First-principles data

[ωB97X-D3(BJ)] entrance-channel complex of the gas-phase RhCl(CO)2 + SiH2I2 → RhI(CO)2 + SiH2ClI exchange reaction, calculated as a singlet: S_rel (298 K, 1 bar, separated reactants as zero) = -178.1 J/(mol K), Hirshfeld group charge Q of the atoms originating from the first reactant = -0.12 e
[DFT-HSE06] rhombohedral LaAlO3 in R-3c, Mg on Al's site, in its lowest form at each charge (remark: rough, as the host's stress is far from linear; not checked against measurements): dε(+1/0)/dP, referenced to the VBM = -6 meV/GPa, d(EC − ET)/dp, +1/0 level = -3 meV/GPa
[PBEsol (partly with r²SCAN force constants) + T-matrix and Boltzmann transport] beta-gallium oxide in No. 12, Ga-site In (In_Ga), octahedral Ga site, neutral charge state, directionally averaged (remark: the same calculation in r2SCAN missed its lab check): defect concentration for a 10% reduction in lattice thermal conductivity at 300 K = 1.1e+20 per cm³
[rev-vdW-DF2] CH3N(C)CH2CH2N(CH3)CH3 adsorbed on the Al/Ni-terminated NiAl(110) surface: d_min(C–Ni), adsorbate C to surface Ni = 1.92 Å, d_min(C–Al), adsorbate C to surface Al = 2.26 Å, d_min(N–Al), adsorbate N to surface Al = 2.30 Å, maximum C–N bond distance in the adsorbate = 1.49 Å, intra-adsorbate C–C bond length = 1.54 Å
[DD-PBE0] holes self-trapped as a peroxide in the +2 charge state in amorphous indium gallium oxide (In:Ga atomic ratio 2:1), in a few-Å radius around a VBM O site, initial first shell: 4 In at 2.14, 2.19, 2.20, 2.27 Å (remark: a learned potential made the glass; not checked against measurements, and a related check on crystals missed; a single hole may be bound too weakly; one site in one model): effective electron–electron correlation energy U = -0.78 eV
[r²SCAN on r²SCAN+rVV10 geometries] α-cristobalite SiO2(101) surface with 4.9 single silanol groups per nm², Ta atom (in C6H19N3OTa; bonded to 3 N and O, and to O of the surface) of the adsorbed product of the step O-Ta(NMe2)4* + H2O → O-Ta(NMe2)3(OH)* + HNMe2 (earlier: Ta(NMe2)5 binds at O-H and loses NMe2 as HNMe2), adsorbed at a surface density of 0.61 × 10¹⁴ per cm² (remark: the product may have lower forms): Bader effective charge of tantalum in the ground state = 2.64 e, Bader atomic charge q(Ta) in the core-hole final state, hole charge counted = 2.40 e, gain in QTAIM electron population of the adsorbate due to the core hole (exaggerates the charge transfer) = 0.20
[r²SCAN+rVV10] initially bare Cu(110), after adsorbing 5.6 I per nm², reaction I(g) → I(surface), 0.72 nm² cell (remark: this method missed its lab check): mean energy change of the reaction on going from zero to this coverage = -3.32 eV
[PBE0-D3(BJ)//ωB97X-D3(BJ)] Rh(SiH3)(CO)(g) dissociating to Rh(SiH3)(g) and CO(g) (remark: not checked against measurements): BDE at 0 K = 2.22 eV
[r²SCAN+rVV10] initially bare cubic TaN(100), after adsorbing 2.6 F per nm², 0.77 nm² cell (remark: the starting surface has a lower form): mean QTAIM (Bader) atomic charge of added F bonded to 1 Ta = -0.71 e, ⟨d(F–Ta)⟩ for added F bonded to 1 Ta = 1.917 Å
[transition-state theory on r²SCAN+rVV10] amorphous-phase Al2O3, reaction Al-O + H2S → Al-SH + H-O of one molecule with one Al-O bond, representative scissile bond of 1.82 Å, attacked Al center 5-fold coordinated by O, departing O 3-fold by Al, angled 118° and 132° from that bond (remark: not checked against measurements; a learned potential made the glass; other bonds change too; the attacked bond doesn't fully break; no tunnelling or back reaction): log10 of the attempt frequency in s⁻¹ at 25 °C, including the zero-point energy factor = 14.4, log10 of the attempt frequency in s⁻¹ at 400 °C, including the zero-point energy factor = 13.7, log10 of the attempt frequency in s⁻¹ at 900 °C, including the zero-point energy factor = 13.5
[HISS] Cl on O's site in amorphous In-Ga-Zn oxide (In:Ga:Zn = 1:1:2), mean over sites (remark: a learned potential made the glass; not checked against measurements): reaction energy for filling the oxygen vacancy with ½Cl2 (charge state +2 → +1, Fermi level at the CBM, negative if favorable) = -2.94 eV
[DFT-r2SCAN] a-InGaZnO4 cooled at a rate of 270 × 10¹² K/s, O atom (of a hydroxyl; neighbours Ga at 2.06 Å (which has 5 O), Zn at 2.14 Å (5 O), In at 2.17 Å (6 O); H at 0.964 Å; 0.96 Å from the defect) at interstitial H (charge +1; as a hydroxyl; nearest metals Ga at 2.3 Å, In at 2.5 Å, Ga at 2.5 Å, Zn at 2.6 Å and Ga at 2.7 Å) (remark: not checked against measurements; a learned potential made the glass; without the cell's charged background, about 0.2 eV higher per unit of positive charge; with the core hole its sign may differ): initial-state ΔBE(O 1s) vs. the O mean in the defect-free film = 1.12 eV, initial-state contribution to the O 1s binding energy shift, referenced to the same atom with no defect present = 1.87 eV
[RPBE on r²SCAN geometries] HfN in Fm-3m, interstitial Mo (remark: not checked against measurements): impurity formation energy of Mo with μ_Mo = E_bulk(Mo) = 10.01 eV
[r²SCAN+rVV10] SiH4 adsorbed on Mo(110), with half a layer of O in threefold hollows (2×1), coverage 0.89 per nm², intact (remark: at best metastable, as a reacted form is lower in r2SCAN+rVV10): net QTAIM charge of the adsorbate = 0.04 e, adsorbate-induced work-function shift, Δφ = -0.47 eV
[r²SCAN+rVV10] clean (110) facet of W, reaction Mo(CO)6 → Mo(CO)5* + CO* at a full inhibitor layer of ethanethiol (bound by EtSH → C2H5S* + ½ H2; 6.1 per nm²), less one molecule per cell,, surface cell area 1.48 nm² (remark: not checked against measurements; the inhibitors move aside, over an unknown barrier; the top may be a constrained point on the way into the layer): apparent barrier (transition state vs. separated reactants) = -0.28 eV, ΔE‡ shift of the TS level by the inhibitor (inhibited − uninhibited, best site on each) = 5.32 eV
[PBEsol on rescaled r²SCAN geometries] Ti2CN in I41/amd, H migration by the interstitial mechanism (remark: not checked against measurements): classical energy barrier to three-dimensional migration (no ZPE) = 0.42 eV, Em for 3D diffusion (incl. r2SCAN ZPE) = 0.35 eV
[DFT-HSE06] 4H-silicon carbide, C-site K (K_C), 2b site, CN = 4 (Si), d_avg = 1.88 Å (remark: a charge may not be stable; the host's gap may be too narrow): ε(+1/0) − Ev = 2.24 eV, Ec − ε(+1/0) = 0.90 eV, ε(0/−1) − Ev = 2.44 eV, Ec − ε(0/−1) = 0.70 eV
[r²SCAN+rVV10] polar orthorhombic (Pca21) Hf0.5Zr0.5O2 with La on 6.25% of the cation sites, Al on 6.25% of the cation sites and compensating vacancies on 3.12% of the O sites, stress-free, one quasi-random Hf14Zr14La2Al2O62 cell (remark: the polar phase is strongly distorted): effective coordination number (ECN) of Al = 4.8, average bond distance of Al to its bonded neighbors = 1.887 Å, effective coordination number (ECN) of O = 3.1, average bond distance of O to its bonded neighbors = 2.114 Å
[B2GP-PLYP-D3(BJ)//ωB97X-D3(BJ)] gas-phase dissociative attachment (e + ZrCl2(OH) → OH⁻ + ZrCl2) (remark: not checked against measurements): thermochemical onset at 0 K = 3.98 eV
[DFT (LDA)] polar orthorhombic (Pca21) Hf0.5Zr0.5O2 with Y on 6.25% of the cation sites and compensating vacancies on 1.56% of the O sites, (111) film at -1% biaxial strain, one quasi-random Hf15Zr15Y2O63 cell, single domain, axis 1 the long one and 3 along the polarization as counted from fluorite (remark: not checked against measurements): stiffness coefficient C11 = 413 GPa, stiffness coefficient C22 = 398 GPa, stiffness coefficient C33 = 385 GPa, stiffness coefficient C23 = 140 GPa, stiffness coefficient C13 = 145 GPa, stiffness coefficient C12 = 180 GPa
[r²SCAN-D4//ωB97X-D3(BJ)] gas-phase dissociative electron attachment e⁻ + SnCpCl3 → SnCl3 + Cp⁻ (remark: not checked against measurements): thermochemical onset at 0 K = 0.29 eV
[r²SCAN+rVV10] (110) surface of germanium with every outermost atom terminated by a single hydrogen atom, etch step (*Ge)(*GeH)2GeH + NH3(g) → (*Ge)(*GeH)GeH(NH2) + *GeH2 (NH3 breaking the Ge-Ge chain bond), cell area 1.36 nm²: change in outward dipole moment per cell from the initial surface to the transition state = 0.21 e Å, charge q on the reacting N at the TS geometry by Hirshfeld partitioning = -0.21 e, charge q on the reacting H at the TS geometry by Hirshfeld partitioning = 0.00 e, dipole change Δμ per cell along the outward surface normal (adsorbed-product state minus starting surface) = -0.07 e Å
[PBEsol ΔSCF on HSE06 geometries] SiO2 on (110)-oriented Si, O atom (bonded to 2 Si at 1.56 to 1.83 Å with an angle of 173°; 3.6 Å from the defect's centre; 3.5 Å into the amorphous SiO2 from the interface) at an O dangling bond (backed by one Si) (charge -1; 5.8 Å into the amorphous SiO2 from the interface) in a stack (remark: atoms' shifts narrowly missed their lab check; one small model of the interface; atoms move off their sites): O 1s chemical shift relative to the same atom in the absence of the defect = -2.41 eV, initial-state O 1s binding energy shift relative to the same atom in the defect-free structure = -2.06 eV, final-state contribution to the O 1s core-level shift relative to the same atom without the defect = -0.35 eV
[DD-RSH-CAM + a hydrogenic model with r²SCAN's band mass] anatase titanium dioxide in No. 141, Li interstitial defect (Li_i) (remark: a lower state may be missing; this method missed its lab check): ε(+1/0) − Ev = 4.66 eV, Ec − ε(+1/0) = 0.00 eV
[ωB97M-V/SMD//B3LYP-D4] aqueous Ge(OH)3-OSiH3 + HF reaction (Ge–O cleavage, SiGe oxide cluster model), associative pathway, 3 additional explicit waters, etchant concentration 1 mol/L (remark: this method missed its lab check; in ωB97M-V/SMD it lies below a neighboring minimum, so is no barrier from that side): Gibbs free energy of the second transition state (H transfer) relative to the separated reactants at 25 °C = 20.1 kJ mol⁻¹
[r²SCAN ΔSCF on r²SCAN+rVV10 geometries] bare TiN(100) surface, surface Ti atom (bonded to H and 5 N; 0.1 Å above the adsorbate-free surface's top heavy atom) beside reacted EtCOOH (split into C3H5O2 (on Ti) and H (on Ti)), adsorbed at a surface density of 0.86 × 10¹⁴ per cm² (remark: its lab check passed, but had no case like this; its calibration, in a metal, may not carry over; other products may be lower): Ti 2p3/2 core-level binding energy (CLBE, Fermi-level reference, aligned to one measured peak) = 455.03 eV
[r²SCAN+rVV10] (2×1) Si(001) with H termination everywhere else, band of the antisymmetric deformation of SiH3 bonded to Si (mixed with the antisymmetric deformation of SiH3 bonded to Ge; 2 modes per cell) at the reacting site after the step Si2H6(g) → SiH3* + SiH3* (at neighbouring atoms of two dimers in one row (bare Si and bare Ge)), 2.4 nm² surface cell (remark: not checked against measurements; this method's intensities are noisy on Si and Ge, and weak ones by twofold or more; the product may have lower forms): infrared intensity per cell for polarization perpendicular to the surface = 2.1 km/mol
[ωB97M-V//ωB97X-D3(BJ)] gaseous MoH(CO)5, name: pentacarbonylhydridomolybdenum: spin multiplicity of the ground state = 2
[r²SCAN ΔSCF] ordered Hf0.5Zr0.5O2 in No. 7, Hf-site Ta (Ta_Hf), polar orthorhombic phase, Hf and Zr in alternate (001) planes, charge +1, atom: Hf with 7 O at 2.03 to 2.24 Å, 3.8 Å from the defect (remark: such values missed their lab check, which had only other elements; the frozen core may make Hf's shifts 10 to 20% too large): Hf 4f core-level shift relative to the perfect crystal = 0.19 eV, initial-state Hf 4f binding-energy shift with respect to the pristine crystal = 0.19 eV, screening contribution to the Hf 4f binding-energy shift with respect to the pristine crystal = 0.00 eV
[PBE0-D3(BJ)/SMD//B3LYP-D4] the aqueous reaction H3PO4 + Si(OH)(OSiH3)(NHSiH3)2 → SiH3(NH2) + Si(OH)(OSiH3)(NHSiH3)(OP(O)(OH)2), undissociated molecules at 1 mol/L in pure water, no explicit solvent (remark: checked against only a few measurements): Gibbs free energy of reaction at 25 °C = -29.1 kJ mol⁻¹
[optB88-vdW//rev-vdW-DF2] surface decomposition of SiH2I2* to SiH2I* + I* on the Si termination of NbSi2(10-12) (remark: not checked against measurements; an adsorbate has partly split; a bond is so stretched that an adsorbate may be little more than its pieces): energy of reaction with all species adsorbed separately = -0.69 eV
[rev-vdW-DF2] pristine (-111) facet of monoclinic-phase ZrO2, ordered monolayer of the phosphonic acid C4H11O3P (R-PO(OH)2 → RPO3H* + H*, R = butyl, H* on a surface anion), 4.51 molecules/nm², 2 per cell (remark: this kind of calculation missed its lab check; such changes were mostly too negative; a proton has passed between the heads, so the equation gives their average form): change in work function after coating, taken as the vacuum-level step with band bending neglected = -1.20 eV